First-principles data

crystal, space group, system, theory, result
ordered Ge0.5Si2.5N4, "Pm, No. 6", "uniaxially strained by +2% along [010], zero transverse strain", PET-OMAD-S (machine-learned potential), strain energy 6.204 meV atom⁻¹; uniaxial tensile stress (negative in compression) 9.071 GPa
ordered Si0.5Sn0.5, "P63mc, No. 186", ε_biax = -0.5% in the (0001) plane, PBE, strain energy 0.624 meV atom⁻¹
Ru2SnSeS2, Pc, "+2% biaxial strain in the (010) plane, other dimensions held", SevenNet-0+D3(BJ) (machine-learned potential), strain energy 9.544 meV atom⁻¹; half-trace of the in-plane stress tensor (compression negative) 4.247 GPa
W3GeSi5, "Cm, No. 8", ε_biax = -1% in the (010) plane, PET-OMat-S (machine-learned potential), strain energy 4.441 meV atom⁻¹; half-trace of the in-plane stress tensor (compression negative) -5.323 GPa
In8Te3Se3S2, "P3m1, No. 156", "uniaxially strained by +2.4% along [1-100], zero transverse strain", PBE+D3(BJ), strain energy 3.014 meV atom⁻¹; uniaxial tensile stress (negative in compression) 1.308 GPa
LaY5O9, "Cm, No. 8", ε_biax = -0.8% in the (001) plane, PET-OMAD-S (machine-learned potential), strain energy 1.329 meV atom⁻¹; half-trace of the in-plane stress tensor (compression negative) -1.956 GPa
Hf2Ti3N5, Immm, -0.8% biaxial strain in the (001) plane, CHGNet 0.3.0 (machine-learned potential), strain energy 0.920 meV atom⁻¹; half-trace of the in-plane stress tensor (compression negative) -1.889 GPa
melilite-type Sr2MgGe2O7, -, +0.5% [001] uniaxial strain, PET-MAD-S 1.6 (machine-learned potential), strain energy 0.124 meV atom⁻¹; uniaxial tensile stress (negative in compression) 0.550 GPa